Al4NP2Sb (Pm) was studied in PET-MAD-S 1.6 (machine-learned potential), where its formation energy equals -0.48 eV per atom.
Within r²SCAN, Ag2Ni5 (I4/mmm) is found to have a density of states within about 0.2 eV of the Fermi level of 0.994 states/eV per atom, a spin polarisation near the Fermi level of -70.45 % and a largest spin moment on one atom of 0.804 μB.
Within HSE, MnFe2Pt9 (P4/mmm) (remark: not the ground state) is found to have a magnetic moment of 1.31 μB per atom.
Mo2Al3 (I4/mmm) was studied in r²SCAN, where its density equals 5.937 g/cm³, its mean distance to the nearest neighbour equals 2.632 Å, its lattice constant a equals 3.327 Å, its lattice constant c equals 13.79 Å and its mean distance from the Mo site to its 8 nearest neighbours equals 2.687 Å.
ZnGeN2 (R3m) was studied in PET-MAD-S 1.6 (machine-learned potential), where its lowest optical phonon at the zone centre (negative if imaginary) equals 132.7 cm⁻¹.
pyrochlore indium disilicate was studied in HSE, where its theoretical smallest direct gap equals 4.305 eV.
Within r²SCAN, Ca2Ni2O5 (P4/mmm) (+2.4% biaxial strain in the (110) plane) is found to have a theoretical band gap of 0.00 eV.
Within MACE-MPA-0 (machine-learned potential), CuScSeTe (R3m) (uniaxially strained by -1.5% along [11-20]) is found to have an energy relative to the unstrained cell of 0.653 meV/atom and a uniaxial stress, positive in tension of -0.502 GPa.